Calculations on monoclinic AuNaTe2 (C2/m, #12) with hybrid DFT (HSE06) yield a density of states within about 0.2 eV of the Fermi level of 0.127 states/eV per atom.
Calculations on orthorhombic Sn2Mo (Fddd, #70) with DFT (r2SCAN) yield a lattice constant a of 5.529 Å, a lattice constant b of 9.602 Å, a lattice constant c of 18.86 Å, a density of 8.848 g/cm³ and a mean distance to the nearest neighbour of 2.832 Å.
With SevenNet-l3i5 (machine-learned potential), we obtain for IrPtNi2Si5 (Imm2) a lowest optical phonon at the zone centre (negative if imaginary) of 33.18 cm⁻¹.
With DFT (PBEsol), we obtain for tetragonal Pb2La4O (I4/mmm, #139) (-3.6% uniaxial strain along [100], other dimensions held) a density of states within about 0.2 eV of the Fermi level of 1.172 states/eV per atom, an energy relative to the unstrained cell of 15.27 meV/atom and a uniaxial stress, positive in tension of -4.729 GPa.